First-principles data

Crystal; Space group; Functional; Remark; Result
AgCoS2; R-3m; r²SCAN+SOC; The undoped crystal's own electrons and holes change the coefficient by 10 μV/K or more up to 10¹⁹ per cm³ at 600 K and up to 10²⁰ at 900 K, and the second set's often at heavier doping and lower temperature too. Those values, of which some even have their sign reversed, hang on the gap, and on giving electrons and holes the same relaxation time. r2SCAN usually makes a gap too narrow. HSE06 gives these bands a gap of 1.23 eV; "intrinsic σ/τ along the a axis at room temperature 6e-05 ×10¹⁸ per Ω m s; intrinsic σ/τ along the a axis at 600 K 0.051 ×10¹⁸ per Ω m s; intrinsic σ/τ along the a axis at 900 K 0.64 ×10¹⁸ per Ω m s; intrinsic c-axis conductivity normalised by the relaxation time τ at room temperature 8.4e-05 ×10¹⁸ per Ω m s; intrinsic c-axis conductivity normalised by the relaxation time τ at 600 K 0.066 ×10¹⁸ per Ω m s; intrinsic c-axis conductivity normalised by the relaxation time τ at 900 K 0.77 ×10¹⁸ per Ω m s"
Y2SnTe4; C2/m; HSE06+SOC; -; "intrinsic conductivity per unit relaxation time (σ/τ) at T = 600 K 0.0033 ×10¹⁸ per Ω m s; intrinsic conductivity per unit relaxation time (σ/τ) at T = 900 K 0.076 ×10¹⁸ per Ω m s"
SrGaGeH; P3m1; r²SCAN+SOC; The undoped crystal's own electrons and holes change the coefficient by 10 μV/K or more up to 10¹⁸ per cm³ at 900 K, and the second set's often at heavier doping and lower temperature too. Those values hang on the gap, and on giving electrons and holes the same relaxation time. r2SCAN usually makes a gap too narrow. HSE06 gives these bands a gap of 0.97 eV; "intrinsic σ/τ along the a axis at 600 K 0.0049 ×10¹⁸ per Ω m s; intrinsic σ/τ along the a axis at 900 K 0.12 ×10¹⁸ per Ω m s; intrinsic c-axis conductivity normalised by the relaxation time τ at 600 K 0.0013 ×10¹⁸ per Ω m s; intrinsic c-axis conductivity normalised by the relaxation time τ at 900 K 0.032 ×10¹⁸ per Ω m s"
IrSb3; Im-3; HSE06+SOC; -; "intrinsic conductivity per unit relaxation time (σ/τ) at T = 600 K 0.0029 ×10¹⁸ per Ω m s; intrinsic conductivity per unit relaxation time (σ/τ) at T = 900 K 0.064 ×10¹⁸ per Ω m s"
BiSiTe3; P-31m; r²SCAN+SOC; The undoped crystal's own electrons and holes change the coefficient by 10 μV/K or more up to 10¹⁹ per cm³ at 600 K and up to 10¹⁹ at 900 K, and the second set's often at heavier doping and lower temperature too. Those values, of which some even have their sign reversed, hang on the gap, and on giving electrons and holes the same relaxation time. r2SCAN usually makes a gap too narrow. HSE06 gives these bands a gap of 0.34 eV; "intrinsic σ/τ along the a axis at room temperature 0.0073 ×10¹⁸ per Ω m s; intrinsic σ/τ along the a axis at 600 K 0.25 ×10¹⁸ per Ω m s; intrinsic σ/τ along the a axis at 900 K 1.1 ×10¹⁸ per Ω m s; intrinsic c-axis conductivity normalised by the relaxation time τ at room temperature 0.0028 ×10¹⁸ per Ω m s; intrinsic c-axis conductivity normalised by the relaxation time τ at 600 K 0.093 ×10¹⁸ per Ω m s; intrinsic c-axis conductivity normalised by the relaxation time τ at 900 K 0.44 ×10¹⁸ per Ω m s"
Cu2HgSiTe2S2; C2; r²SCAN+SOC; The undoped crystal's own electrons and holes change the coefficient by 10 μV/K or more up to 10¹⁸ per cm³ at 600 K and up to 10¹⁹ at 900 K, and the second set's often at heavier doping and lower temperature too. Those values, of which some even have their sign reversed, hang on the gap, and on giving electrons and holes the same relaxation time. r2SCAN usually makes a gap too narrow. HSE06 gives these bands a gap of 0.96 eV; "undoped σ/τ along the least conducting axis at room temperature 0.00056 ×10¹⁸ per Ω m s; undoped σ/τ along the least conducting axis at 600 K 0.058 ×10¹⁸ per Ω m s; undoped σ/τ along the least conducting axis at 900 K 0.39 ×10¹⁸ per Ω m s"
CsCl-type TiOs; -; r²SCAN+SOC; The undoped crystal's own electrons and holes change the coefficient by 10 μV/K or more up to 10²¹ per cm³ at 300 K, up to 10²¹ at 600 K and up to 10²¹ at 900 K, and the second set's often at heavier doping and lower temperature too. Those values hang on the overlap, and on giving electrons and holes the same relaxation time. HSE06 gives these bands no gap; "intrinsic conductivity per unit relaxation time (σ/τ) at room temperature 310 ×10¹⁸ per Ω m s; intrinsic conductivity per unit relaxation time (σ/τ) at T = 600 K 310 ×10¹⁸ per Ω m s; intrinsic conductivity per unit relaxation time (σ/τ) at T = 900 K 310 ×10¹⁸ per Ω m s"
Zr2FePtSb2; I-42d; HSE06+SOC; -; "intrinsic σ/τ along the a axis at 900 K 0.0017 ×10¹⁸ per Ω m s; intrinsic c-axis conductivity normalised by the relaxation time τ at 900 K 0.00068 ×10¹⁸ per Ω m s"
Ta2Rh2GaSb; I-42d; HSE06+SOC; -; "intrinsic σ/τ along the a axis at 600 K 3.2e-05 ×10¹⁸ per Ω m s; intrinsic σ/τ along the a axis at 900 K 0.0045 ×10¹⁸ per Ω m s; intrinsic c-axis conductivity normalised by the relaxation time τ at 600 K 1.8e-05 ×10¹⁸ per Ω m s; intrinsic c-axis conductivity normalised by the relaxation time τ at 900 K 0.0026 ×10¹⁸ per Ω m s"
La4N2Se2S; C2/m; r²SCAN+SOC; The undoped crystal's own electrons and holes change the coefficient by 10 μV/K or more up to 10¹⁸ per cm³ at 900 K, and the second set's often at heavier doping and lower temperature too. Those values hang on the gap, and on giving electrons and holes the same relaxation time. r2SCAN usually makes a gap too narrow. HSE06 gives these bands a gap of 1.62 eV; "σ/τ in the direction of maximum conductivity at zero doping and T = 600 K 0.00010 ×10¹⁸ per Ω m s; σ/τ in the direction of maximum conductivity at zero doping and T = 900 K 0.0089 ×10¹⁸ per Ω m s; electrical conductivity divided by relaxation time (undoped, second-best conducting axis, 600 K) 8e-05 ×10¹⁸ per Ω m s; electrical conductivity divided by relaxation time (undoped, second-best conducting axis, 900 K) 0.0048 ×10¹⁸ per Ω m s; undoped σ/τ along the least conducting axis at 600 K 5.5e-05 ×10¹⁸ per Ω m s; undoped σ/τ along the least conducting axis at 900 K 0.0037 ×10¹⁸ per Ω m s"
ScIrGe; Pnma; r²SCAN+SOC; The undoped crystal's own electrons and holes change the coefficient by 10 μV/K or more up to 10²¹ per cm³ at 300 K, up to 10²¹ at 600 K and up to 10²¹ at 900 K, and the second set's often at heavier doping and lower temperature too. Those values, of which some even have their sign reversed, hang on the overlap, and on giving electrons and holes the same relaxation time. HSE06 gives these bands no gap; "intrinsic σ/τ along the a axis at room temperature 33 ×10¹⁸ per Ω m s; intrinsic σ/τ along the a axis at 600 K 35 ×10¹⁸ per Ω m s; intrinsic σ/τ along the a axis at 900 K 39 ×10¹⁸ per Ω m s; σbb/τ at zero doping and T = 300 K 53 ×10¹⁸ per Ω m s; σbb/τ at zero doping and T = 600 K 57 ×10¹⁸ per Ω m s; σbb/τ at zero doping and T = 900 K 63 ×10¹⁸ per Ω m s"
Ti2Pt2InBi; I-42d; r²SCAN+SOC; The undoped crystal's own electrons and holes change the coefficient by 10 μV/K or more up to 10¹⁸ per cm³ at 600 K and up to 10¹⁹ at 900 K, and the second set's often at heavier doping and lower temperature too. Those values hang on the gap, and on giving electrons and holes the same relaxation time; "intrinsic σ/τ along the a axis at 600 K 0.0069 ×10¹⁸ per Ω m s; intrinsic σ/τ along the a axis at 900 K 0.15 ×10¹⁸ per Ω m s; intrinsic c-axis conductivity normalised by the relaxation time τ at 600 K 0.0057 ×10¹⁸ per Ω m s; intrinsic c-axis conductivity normalised by the relaxation time τ at 900 K 0.12 ×10¹⁸ per Ω m s"
pyrargyrite (Ag3SbS3); -; HSE06+SOC; -; "intrinsic σ/τ along the a axis at 900 K 0.00025 ×10¹⁸ per Ω m s; intrinsic c-axis conductivity normalised by the relaxation time τ at 900 K 0.00020 ×10¹⁸ per Ω m s"
TiS2; R-3m; HSE06+SOC; -; "intrinsic conductivity per unit relaxation time (σ/τ) at room temperature 3.1e-05 ×10¹⁸ per Ω m s; intrinsic conductivity per unit relaxation time (σ/τ) at T = 600 K 0.035 ×10¹⁸ per Ω m s; intrinsic conductivity per unit relaxation time (σ/τ) at T = 900 K 0.47 ×10¹⁸ per Ω m s"
AgZnInTe3; Cm; r²SCAN+SOC; The undoped crystal's own electrons and holes change the coefficient by 10 μV/K or more up to 10¹⁸ per cm³ at 600 K and up to 10¹⁹ at 900 K, and the second set's often at heavier doping and lower temperature too. Those values hang on the gap, and on giving electrons and holes the same relaxation time. r2SCAN usually makes a gap too narrow. HSE06 gives these bands a gap of 0.87 eV; "σ/τ in the direction of maximum conductivity at zero doping and T = 300 K 0.00010 ×10¹⁸ per Ω m s; σ/τ in the direction of maximum conductivity at zero doping and T = 600 K 0.034 ×10¹⁸ per Ω m s; σ/τ in the direction of maximum conductivity at zero doping and T = 900 K 0.30 ×10¹⁸ per Ω m s; electrical conductivity divided by relaxation time (undoped, second-best conducting axis, 300 K) 6.7e-05 ×10¹⁸ per Ω m s; electrical conductivity divided by relaxation time (undoped, second-best conducting axis, 600 K) 0.023 ×10¹⁸ per Ω m s; electrical conductivity divided by relaxation time (undoped, second-best conducting axis, 900 K) 0.20 ×10¹⁸ per Ω m s"
CaSc2S4; Pnma; r²SCAN+SOC; -; intrinsic conductivity per unit relaxation time (σ/τ) at T = 900 K 0.00023 ×10¹⁸ per Ω m s